Calculated properties

Ag4Cu(101) surface (#123), 8.4-Å-thick slab; hybrid DFT (HSE06); theoretical Eg: 0.00 eV
Pd4Au(001) surface (#71), 20.8-Å-thick slab; r²SCAN+SOC; WF: 4.91 eV
Ba2Zn7Al (#115), Au(Zn) center (site 4 of 5), dopant: Au, 14.3%; v2-sregTM; DOS within ~0.4 eV of EF: 0.595 states/eV per atom
Sn6Te4Se (#5); DFT-PBEsol; DOS within ~0.4 eV of EF: 0.382 states/eV per atom
PtSSe, 2D sheet; hybrid DFT (HSE06); ionization energy: 6.39 eV
Rb2Te5 (C2/m), (001) surface, 10.2 Å film; GW (G0W0 from r²SCAN); theoretical minimum direct band gap: 1.900 eV
WCo(10-10) surface (#166), 5.4-Å-thick slab; hybrid DFT (HSE06); WF: 4.53 eV
IrPdNi2Si2 (#99); DFT (r2SCAN); unit cell dimension a: 3.497 Å; lattice parameter c: 6.053 Å
NiSn2(010) surface (#62), 8.0-Å-thick slab; DFT (LDA) (remark: doubtful: it includes the strain energy of another functional's geometry); surface energy per unit area: 1.06 J/m²
Ga2Al3N5 (C2/m), (010) surface, 8.2 Å film; hybrid DFT (HSE06); electron affinity χ: 2.02 eV
B2 cobalt aluminide, Si(Al) center, 1 of 16 replaced; PET-MAD-S 1.6 (machine-learned potential); energy of substitution: 0.02 eV
ScRuNiZn (F-43m), (110) surface, 8.6 Å film; hybrid DFT (HSE06); WF: 3.81 eV
Hf4MoPd (P4/mmm), (110) surface, 4.7 Å film; DFT (r2SCAN); avg. NN distance rNN: 2.673 Å; separation of the film's two opposite outermost atomic planes: 2.239 Å; minimum atomic pair distance r_min: 2.661 Å
Zr2NbAu(110) surface (#123), 9.7-Å-thick slab; hybrid DFT (HSE06); DOS within ~0.2 eV of EF: 0.874 states/eV per atom
Fe2Co3, (0001) thin film, ~10 Å slab cut parallel to {111} of the cubic parent structure, with Mn occupying the outermost Fe sites; DFT (r2SCAN); total magnetic moment per atom: 2.47 μB per atom
La2Ni2Ga (Cmmm), (100) surface, 9.8 Å film; DFT-PBEsol; surface energy per unit area: 1.24 J/m²
Ga7AlAsSb7 (#160), Sb(Ga)^{0} center (site 6 of 7), relative to the pure elements, supercell of 48 atoms; DFT (r2SCAN); formation energy: 2.22 eV
CoPd3 (P4/mmm), (110) surface, 3.8 Å film; hybrid DFT (HSE06) (remark: doubtful: it includes the strain energy of another functional's geometry); surface energy per unit area: 1.58 J/m²
Ti4GaAlN2(11-20) surface (#187), 4.5-Å-thick slab; hybrid DFT (HSE06); DOS within ~0.2 eV of EF: 0.236 states/eV per atom
sodium ozonide (NaO3) (#44), (110)-oriented surface, 13.4-Å-thick slab; DFT (LDA) (remark: doubtful: it includes the strain energy of another functional's geometry); surface energy per unit area: 0.20 J/m²
orthorhombic nickel germanide(010) surface (#62), 6.9-Å-thick slab; vdW-DF-cx; DOS within ~0.4 eV of EF: 0.524 states/eV per atom
BaMg6Ag4 (#187), V(Mg)^{0} center (11-fold site), supercell size: 33 atoms; DFT (r2SCAN); DOS within ~0.4 eV of EF: 0.500 states/eV per atom
MnPdCu4 (#216), Re(Mn) center, 1 of 4 replaced; HSE03; DOS within ~0.4 eV of EF: 0.344 states/eV per atom; spin polarisation near the Fermi level: -8.31 %; total magnetic moment per cell: 15.2 μ_B; max. atomic spin moment ms: 4.496 μ_B
Cr2TiNbN4 (#1), Cl(N) center (site 5 of 8), 1 of 16 replaced; DFT-PBEsol; unit cell dimension a: 2.993 Å; cell length b: 5.150 Å; lattice parameter c: 9.997 Å; mean dopant-site bond length (CN = 6): 2.406 Å; volume change per atom: 3.183 %